{"formula": "Al2SSe2", "sg": "Cc, #9", "case": "+0.5% [001] uniaxial strain", "xc": "HSE", "electron effective mass [mₑ]": 0.26}
{"formula": "In2WO6", "sg": "I-42m, #121", "xc": "r²SCAN", "electron effective mass [mₑ]": 0.48}
{"formula": "POF", "sg": "P2_1, #4", "xc": "GLLB-SC", "electron effective mass [mₑ]": 1.62}
{"formula": "Pb4Hf3O10", "sg": "I4/mmm, #139", "case": "lattice fixed to that of Ba4Hf3O10", "xc": "mTASK", "electron effective mass [mₑ]": 0.45}
{"formula": "AgCd2AlS4", "sg": "Ama2, #40", "xc": "mTASK", "electron effective mass [mₑ]": 0.27}
{"formula": "CsAs4N3O6", "sg": "P6/mmm", "case": "+1.8% shear strain between [1-100] and [11-20]", "xc": "GAM", "electron effective mass [mₑ]": 0.45}
{"formula": "ilmenite-type LiNbO3", "sg": "R-3", "case": "+2.25% uniaxial strain along [1-100], other dimensions held", "xc": "r²SCAN", "remark": "doubtful", "electron effective mass [mₑ]": 2.62}
{"formula": "10H-zinc sulphide", "sg": "P6_3mc, #186", "xc": "GGA-PBEsol", "electron effective mass [mₑ]": 0.17, "experimental value": "ZnS (phase not stated): electron mass = 0.28 m_e (300 K)"}
{"formula": "CuCd2ScTe4", "sg": "Ama2, #40", "xc": "GGA-PBEsol", "electron effective mass [mₑ]": 0.85}
{"formula": "Mg6PbO8", "sg": "Fm-3m, #225", "xc": "GGA-PBEsol", "electron effective mass [mₑ]": 0.33}
{"formula": "Al6Ge5", "sg": "R-3c, #167", "xc": "vdW-DF-cx", "electron effective mass [mₑ]": 0.20}
{"formula": "In2GeS5", "sg": "P1, #1", "xc": "PBEsol+D3", "electron effective mass [mₑ]": 0.30}
{"formula": "Al4SnGeTe2", "sg": "I-4", "case": "+2.4% uniaxial strain along [110]", "xc": "LMBJ", "remark": "doubtful", "electron effective mass [mₑ]": 0.23}
{"formula": "C6H7FO3", "sg": "P1, #1", "case": "P = 1 GPa", "xc": "rVV10", "electron effective mass [mₑ]": 2.23}
{"formula": "Te2SbAsCl2", "sg": "Cm, #8", "xc": "DFT-LDA", "electron effective mass [mₑ]": 0.24}
{"formula": "strontium stannate", "sg": "Imma, #74", "xc": "mTASK", "electron effective mass [mₑ]": 0.33}